Calculated properties

1. pristine β-Si3N4(0001), surface N atom (bonded to 2 Si, and to Mg of the adsorbate; 0.2 Å below the adsorbate-free surface's top heavy atom; one of 2 alike) beside adsorbed MgCp2 (with a ligand detached from its metal), adsorbate coverage of 0.67 per nm²: r2SCAN+rVV10 (remark: the surface is metastable, as it has a lower form; partly dissociated, with a bond stretched by over 18%; at best metastable, as a reacted form is lower) smallest bond length d(N–Si) 1.63 angstrom, distance from N to its farthest bonded Si neighbor 1.72 angstrom, substrate–adsorbate bond distance d(N–Mg) 2.14 angstrom